DFT results

Calculations on Ti₃TaIn₂C₂ [No. 156] with vdW-DF3-opt1 yield a density of states within about 0.2 eV of the Fermi level of 0.382 states/eV per atom.
Calculations on La₂Ta₂O₅Se₂(101) surface [No. 139] (4.0 Å slab) with PBEsol yield a density of states within about 0.2 eV of the Fermi level of 0.716 states/eV per atom.